1. face-centered cubic barium, (111) slab, slab thickness = 7.1 Å: MS2 WF 2.35 eV; vs expt.: Ba (Im-3m): work function = 2.51 eV (average of reported values)
2. MgLa$_2$O$_4$ [I4/mmm]: PBE+D3+U average electron effective mass 0.57 m_0
3. ScGaAl$_2$O$_6$ [R3]: r2SCAN meta-GGA atomic volume 9.5 Å3/atom
4. NiCu3 [Pmmm], (110) surface, 6.1 Å film: DFT (PBE) (remark: doubtful: it includes the strain energy of another functional's geometry) surface energy γ 1.84 J/m²